PBE+U gives BaGdZn (Pnma) a heat of formation of -0.02 eV per atom.
HSE06@PBE gives LiIO<sub>3</sub> (P6<sub>3</sub>) ((0001) plane strained biaxially by +1%) a theoretical E<sub>gap</sub> of 5.10 eV. In the lab, unstrained LiIO3 (P63) shows a band gap of 4.0 eV (298 K).
HSE gives tetragonal BaTiO3 (P4mm) a theoretical E<sub>gap</sub> of 3.31 eV. When BaTiO3 (P4mm) is measured, the band gap is 3.3 eV.
GGA-PBEsol gives Ga<sub>2</sub>Al<sub>5</sub>As<sub>7</sub> (C2) (C2 configuration, 52% heteroatomic pairs) a configurational energy relative to the ordered C2 structure containing 48% unlike pairs of 0.229 meV/atom.
DFT-LDA gives VSn<sub>3</sub>S<sub>7</sub>Se (P3m1) (remark: doubtful: it includes the strain energy of another functional's geometry) a heat of formation of -0.55 eV per atom.
rVV10 gives NiAl<sub>2</sub> (P-3m1) (remark: doubtful: differences from other cells or methods may come from unequal k-meshes, smearings or other settings) a lowest zone-center optical phonon frequency (negative if imaginary) of 165.3 cm-1.
MACE-MPA-0 (machine-learned potential) predicts that ScBiFe<sub>2</sub>O<sub>6</sub> (R3) has a single-crystal elastic constant C44 of 51.04 GPa, a Poisson's ratio (Hill) of 0.319, a polycrystalline longitudinal elastic wave velocity v<sub>l</sub> of 5.703 km/s, a transverse sound velocity v<sub>t</sub> of the polycrystalline aggregate of 2.940 km/s and a Θ<sub>D</sub> (elastic) of 425.1 K.
PET-OMat-S (machine-learned potential) gives RbCsCuBr4 (I-4m2) a lowest zone-center optical phonon frequency (negative if imaginary) of -33.75 cm-1.
GGA-PBEsol predicts that A15 V3Ga (Pm-3n) (no spin) has an average volume per atom of 13.2 Å³/atom.
GGA-PBEsol predicts that a 2D sheet of PtS<sub>2</sub> (using the PtSe<sub>2</sub> cell parameters) has a lowest zone-center optical phonon frequency (negative if imaginary) of 278.7 cm-1.
GGA-PBEsol predicts that Co<sub>4</sub>PtNi<sub>2</sub>Al (R-3m) has a density of states within about 0.2 eV of the Fermi energy of 1.375 states/eV per atom, a spin polarization near the Fermi level of -68.38 % and a maximum local spin moment of 1.408 μB.
GGA-PBEsol gives wurtzite GaN (P6<sub>3</sub>mc) (-1% [1-100] uniaxial strain) a strain energy of 1.060 meV/atom and a uniaxial stress (tension positive) of -2.897 GPa.